| formula | space group | system | method | remark | hole effective mass (harmonic mean over directions) [m_0] |
|---|---|---|---|---|---|
| PbTiO3 | Pm-3m | on the lattice of PbSnO3 | revTPSS | doubtful | 0.488 |
| Mg4As2Se | P-6m2 | - | GGA-PBEsol | - | 0.476 |